Calculated properties

crystal, space group, case, functional, remark, result, measured
2H-NbSe2, P63/mmc, "Te substituting for Se, 1 in 16", r2SCAN+D3(BJ), "doubtful: the cells may differ in a second way, such as a distortion that only some of them made, so their differences needn't come from the stated change", substitutional energy 0.64 eV, -
Cs2MoOF5, I4mm, "(100) surface, 6.4 Å film", HSEsol, -, calculated band gap 3.29 eV, -
W2MoS6, Cm, "sheet, 2 layers", HSE06@PBE, doubtful, ionization potential 5.54 eV, -
PrTeCl, "P4/nmm, No. 129", "selenium dopant on a chlorine site (Se_{Cl}), 25% Se doping", PBEsol+SOC, doubtful, total spin magnetic moment of the cell 7.27 μB; largest local spin magnetic moment μ_spin 1.839 μB; magnitude of the largest atomic orbital magnetic moment 1.769 μB, -
FeRh3Al2, "P4/mmm, No. 123", "(101) facet, 8.4 Å thick layer", N12, -, "near-Fermi-level density of states (DOS, window half-width ≈ 0.2 eV) 0.648 states/eV per atom; spin polarization near the Fermi level -52.27 %; largest local spin magnetic moment μ_spin 3.046 μB", -
MgCdZn4Te6, P3m1, "Hg substituting for Zn (site 4 of 4), 1 in 12", mBJ, -, calculated width of the largest electronic gap close to EF 1.823 eV; calculated highest occupied to lowest unoccupied eigenvalue gap 1.823 eV, -
4H-ZnS, -, "antimony dopant on a zinc site (Sb_{Zn}) (site 2 of 2), 6.25% Sb doping", DFT-r2SCAN, -, calculated width of the largest electronic gap close to EF 1.237 eV; calculated highest occupied to lowest unoccupied eigenvalue gap 0.000 eV, "undoped ZnS (4H, P63mc): band gap 3.85 eV"
ScZr3Zn8, "P3m1, No. 156", "neutral zinc on the zirconium site (Zn_{Zr}) (next to 3 Sc, 12 Zn and 1 Zr), 36-site supercell", DFT-PBEsol, -, "near-Fermi-level density of states (DOS, window half-width ≈ 0.4 eV) 0.801 states/eV per atom", -
CoPdNi, "P3m1, No. 156", "gold dopant on a palladium site (Au_{Pd}) (site 1 of 4), 25% Au doping", DFT-HSE06, doubtful, total spin magnetic moment of the cell 13.33 μB, -
Y6Se2S3, "P-1, No. 2", "neutral yttrium-site vacancy (V_{Y}) (next to 3 S and 3 Se), relative to the pure elements, supercell of 33 atoms", DFT (LDA), doubtful: it includes the strain energy of another functional's geometry, defect formation enthalpy ΔHf 2.15 eV, -
MnSn4TeSe4, "I4/m, No. 87", -, MACE-MPA-0 (machine-learned potential), -, formation energy from the elements -0.38 eV per atom, -
FePd3Cu, "Cmcm, No. 63", "(001) facet, 7.7 Å thick layer", DFT-PBEsol, -, WF 4.89 eV, -
La3RhAl3Ge2, P-62m, "(10-10) surface, 6.2 Å film", DFT-HSE06, -, WF 3.03 eV, -
ordered Rb0.5K2.5P, "P3m1, No. 156", "(11-20) facet, 5.7 Å thick layer", DFT-PBEsol, -, conduction band minimum below the vacuum level 1.85 eV, -
K2NiBr5, I4mm, -, PBEsol+DMFT, -, largest lasting magnetic moment of any d shell in the paramagnetic regime 1.082 μB; largest instantaneous d-shell moment m_inst 1.436 μB, -
Zr6Ga2Al, -, "(10-10) slab, thickness t ≈ 13 Å (ordered-cell indices), In substitution at the outermost Ga sites", DFT-HSE06, -, WF 3.94 eV, -